orthorhombic HfSi2(021) on cubic Cu3Au(110), lattice match 2 / r2SCAN+rVV10 / work of interfacial separation 2.75 J/m² / shortest distance across the interface 2.16 Å / contact potential across the interface 0.389 eV
tetragonal TaO2(100) on aragonite-type LaBO3(100), lattice match 3 / r2SCAN+rVV10 (remark: this method failed a lab check: work of separation) / work of interfacial separation 1.83 J/m²
half-Heusler YPtSb(110) on zinc-blende BeTe(110) / r2SCAN+rVV10 / work of interfacial separation 0.765 J/m² / shortest distance across the interface 2.25 Å / interface dipole potential step ΔV -0.543 eV
Hf-terminated SrHfO3(010) covered by Sn(100) / r2SCAN+rVV10 (remark: this method failed a lab check: a work of adhesion's change between two substrates) / work of separation (WoS) 0.700 J/m² / work of adhesion (lesser of the work of separation and twice the metal surface energy) 0.700 J/m² / equilibrium contact angle 79.7 degrees
Pm-3m LaCd(100) on Pm-3m FeNi3(100) / r2SCAN+rVV10 / work of interfacial separation 3.35 J/m² / shortest distance across the interface 2.53 Å / contact potential across the interface -1.93 eV
F-43m NiMnSb(111) on Cmc21 HfGeTe4(010) / r2SCAN+rVV10 (remark: this method failed a lab check: work of separation) / work of interfacial separation 1.69 J/m²
Cmcm TiSi2(010) on P63/mmc Ru(0001), fit 4 / r2SCAN+rVV10 / work of interfacial separation 4.88 J/m² / shortest distance across the interface 2.32 Å / contact potential across the interface 0.108 eV
trigonal Te(10-10) on hexagonal YCuO2(11-20) / r2SCAN+rVV10 / work of interfacial separation 0.478 J/m² / shortest distance across the interface 2.76 Å / interface dipole potential step ΔV 0.560 eV
bcc Li(100) on δ-NbN(100) / r2SCAN+rVV10 / work of interfacial separation 1.61 J/m² / shortest distance across the interface 1.94 Å / contact potential across the interface 0.157 eV
fcc Ag(100) on tetragonal BaS3(100) / r2SCAN+rVV10 (remark: this method failed a lab check: work of separation) / work of interfacial separation 1.22 J/m²
Pm-3m KMnF3(100) on C2/m Ga2O3(100) / r2SCAN+rVV10 / work of interfacial separation 1.26 J/m² / shortest distance across the interface 2.02 Å / interface dipole potential step ΔV -0.795 eV
Cu2O(111) covered by Ag(111) / r2SCAN+rVV10 (remark: this method failed a lab check: a work of adhesion's change between two substrates) / work of separation (WoS) 1.59 J/m² / work of adhesion (lesser of the work of separation and twice the metal surface energy) 1.59 J/m² / equilibrium contact angle 73.4 degrees
perovskite Ti3AlC(100) on hexagonal Ru(10-10) / r2SCAN+rVV10 / work of interfacial separation 5.11 J/m² / shortest distance across the interface 1.99 Å / contact potential across the interface -0.436 eV
CaWO4(112) covered by Bi(0001) / r2SCAN+rVV10 (remark: this method failed a lab check: a work of adhesion's change between two substrates) / work of separation (WoS) 0.330 J/m² / work of adhesion (lesser of the work of separation and twice the metal surface energy) 0.326 J/m²
ε-GaSe(0001) on orthorhombic Na2PtO2(001), lattice match 3 / r2SCAN+rVV10 / work of interfacial separation 0.382 J/m² / shortest distance across the interface 3.09 Å / interface dipole potential step ΔV 1.26 eV
cubic GaP(110) on cubic FeSi(110) / r2SCAN+rVV10 / work of interfacial separation 1.91 J/m² / shortest distance across the interface 2.17 Å / interface dipole potential step ΔV -0.352 eV
hexagonal WSe2(0001) on cubic CaO(100) / r2SCAN+rVV10 / work of interfacial separation 0.389 J/m² / shortest distance across the interface 3.22 Å / interface dipole potential step ΔV 0.258 eV
P4/mmm MnIr(110) on Fm-3m Ca(110) / r2SCAN+rVV10 / work of interfacial separation 2.59 J/m² / shortest distance across the interface 2.91 Å / contact potential across the interface 1.91 eV
cubic VN(100) on cubic CaS(100) / r2SCAN+rVV10 (remark: this method failed a lab check: work of separation) / work of interfacial separation 0.574 J/m²
monoclinic CoGe(110) on monoclinic ZrS3(001) / r2SCAN+rVV10 (remark: this method failed a lab check: work of separation) / work of interfacial separation 1.56 J/m²
MAX-phase V2GaC(0001) on hexagonal Ru(10-11) / r2SCAN+rVV10 / work of interfacial separation 6.24 J/m² / shortest distance across the interface 2.34 Å / contact potential across the interface -0.218 eV
WC-type ZrTe(10-11) on rhombohedral GeTe(11-20) / r2SCAN+rVV10 (remark: this method failed a lab check: work of separation) / work of interfacial separation 1.76 J/m²
cubic PbSe(100) on rock-salt MgO(100), lattice match 2 / r2SCAN+rVV10 / work of interfacial separation 0.438 J/m² / shortest distance across the interface 2.81 Å / interface dipole potential step ΔV 0.390 eV
tetragonal YSi2(001) on cubic CaS(100) / r2SCAN+rVV10 (remark: this method failed a lab check: work of separation) / work of interfacial separation 0.591 J/m²
I-4 Ti3Ge(101) on Fm-3m Al(111) / r2SCAN+rVV10 / work of interfacial separation 3.06 J/m² / shortest distance across the interface 2.54 Å / contact potential across the interface -0.0808 eV
cubic PbSe(100) on sodalite-type Ca4Al6O13(100) / r2SCAN+rVV10 / work of interfacial separation 0.700 J/m² / shortest distance across the interface 2.35 Å / interface dipole potential step ΔV 1.03 eV
hexagonal WSe2(0001) on cubic K2SiF6(111) / r2SCAN+rVV10 / work of interfacial separation 0.242 J/m² / shortest distance across the interface 3.34 Å / interface dipole potential step ΔV 0.247 eV
fcc Al(100) on tetragonal Pr2O2Te(103), lattice match 2 / r2SCAN+rVV10 (remark: this method failed a lab check: work of separation) / work of interfacial separation 0.987 J/m²
tetragonal MoSi2(001) on cubic RuSi(100) / r2SCAN+rVV10 (remark: this method failed a lab check: work of separation) / work of interfacial separation 4.11 J/m²
Pnma NiSi(001) on Pnnm In4Se3(010) / r2SCAN+rVV10 (remark: this method failed a lab check: work of separation) / work of interfacial separation 0.706 J/m²
P3121 Se(10-10) on P42/mnm MnF2(100) / r2SCAN+rVV10 / work of interfacial separation 0.347 J/m² / shortest distance across the interface 2.93 Å / interface dipole potential step ΔV -0.884 eV
scheelite-type CaZnF4(001) on cubic ZrO2(110) / r2SCAN+rVV10 / work of interfacial separation 1.46 J/m² / shortest distance across the interface 2.17 Å / interface dipole potential step ΔV 0.609 eV